Calculated properties

compound & symmetry & case & method & remark & result & experiment \\
\hline
zinc dihydride (ZnH2) & I-42d & - & HSE06 hybrid DFT & - & calculated band gap 4.63 eV & - \\
SrYHg2 & Fm-3m & - & DFT (PBE) & - & volume 28.6 Å³/atom & - \\
HfSiS & P4/nmm & - & r2SCAN meta-GGA & - & resistivity at 300 K of a square wire 8 nm wide in r2SCAN 56.8 μΩ cm & - \\
InCdYCa & F-43m & - & r2SCAN meta-GGA & - & calculated band gap 0.00 eV & - \\
LiBi2 & I4/mmm & - & r2SCAN, from the optical spectrum & - & plasma energy of the free electrons 8.13 eV & - \\
BeMg2Si3N6 & P2_1 & - & r2SCAN meta-GGA & - & density 3.19 g/cm³; cohesive energy 5.51 eV/atom & - \\
Pt2MgSc & P4/mmm & - & r2SCAN meta-GGA & - & volume 16.6 Å³/atom & - \\
chlorosodalite (Al3Na4Si3O12Cl) & - & - & r2SCAN+rVV10 & - & lowest optical vibration at Γ 78 cm⁻¹; highest vibration at Γ, with the longitudinal shift 1080 cm⁻¹ & - \\
Nb2Ti3ZnO12 & Cmmm & - & HSE06 hybrid DFT & - & calculated band gap 3.41 eV & - \\
rubidium germanium tribromide (RbGeBr3) & Pna2_1 & - & r2SCAN meta-GGA & - & calculated band gap 2.43 eV & RbGeBr3 (perovskite): band gap = 2.74 eV \\
La2NBr2Cl & Ibam & - & r2SCAN meta-GGA & - & calculated band gap 3.55 eV & - \\
AuCuH2S2 & Cmme & - & r2SCAN+D4 & - & calculated excess of a free layer's least direct gap over its band gap 0.57 eV; depth of a free layer's highest filled level below the vacuum's 3.76 eV; step in the vacuum level across a free layer 0.00 eV; calculated excess of a free layer's band gap over the crystal's 0.51 eV; net moment of a free layer 0 μB per nm² & - \\
Zr5Sc & P-62m & - & PBEsol, Reuss's bound at 300 K & - & Reuss bulk modulus at 300 K by PBEsol 89.5 GPa & - \\
BaSnGeH & P4/nmm & - & r2SCAN+rVV10 & - & volume 23.9 Å³/atom & - \\
ZrCdBr6 & P-31c & - & r2SCAN+D4, averaged at 300 K & - & mean hole mass 4.75 mₑ & - \\
PdAgK2Cl5 & P4/mmm & - & HSE06 hybrid DFT & - & net magnetic moment 0.00 μB/atom & - \\
Be2CuPt & Fm-3m & - & anisotropic Eliashberg theory in PBEsol & - & superconducting temperature by anisotropic Eliashberg theory 1.1 K & - \\
Os2RbO8Br & P6_3/mmc & - & r2SCAN+rVV10 & - & calculated least direct gap 1.84 eV & - \\
ordered K1.5Li0.5BeF4 & P-3m1 & - & r2SCAN meta-GGA & - & formation energy -3.33 eV/atom & - \\
MgY2Se4 spinel & - & - & r2SCAN+rVV10 & - & density 4.42 g/cm³; energy above competing phases 7 meV/atom; cohesive energy 5.02 eV/atom & - \\
PdBe2S3 & Imm2 & - & r2SCAN meta-GGA & - & volume 16.0 Å³/atom & - \\
rock-salt hafnium(III) nitride & Fm-3m & - & r2SCAN meta-GGA & - & net magnetic moment 0.00 μB/atom & - \\
silver gallium ditelluride (AgGaTe2) & Pmc2_1 & - & HSE06 hybrid DFT & - & formation energy -0.39 eV/atom & AgGaTe2 (I-42d): formation enthalpy = -140.2 kJ/mol \\
titanium(IV) oxybromide (TiOBr2) & Imm2 & gap: HSE06, wavelength: 589, thickness: 500 & r2SCAN with independent particles and HSE06's gap, where absorption reaches 1 per μm & by direct transitions alone, 0.27 eV above the indirect gap & photon energy at which absorption reaches 1 per μm 2.95 eV & - \\